{"compound": "BiGaGe10O24", "space_group": "Cmm2, #35", "method": "HSE06", "theoretical band gap with SOC [eV]": 2.03}